Simulation summary

* 2H-carborundum(10-10) (P6_3mc), hydrogen-terminated film, 5.4 Å thick: DFT (PBE) surface energy referenced to the bulk and molecular H2 -0.046 J/m2
* elemental silicon-XII(11-20), hydrogen-terminated film, 16.4 Å thick: DFT-LDA (remark: doubtful: it includes the strain energy of another functional's geometry) surface energy referenced to the bulk and molecular H2 0.051 J/m2
* SiGe(100) (Pmma), hydrogen-terminated film, 7.9 Å thick: PET-OMat-S (machine-learned potential) surface energy referenced to the bulk and molecular H2 0.155 J/m2
* R8 germanium(11-20), hydrogen-terminated film, 12.5 Å thick: DFT-LDA (remark: doubtful: it includes the strain energy of another functional's geometry) surface energy referenced to the bulk and molecular H2 0.163 J/m2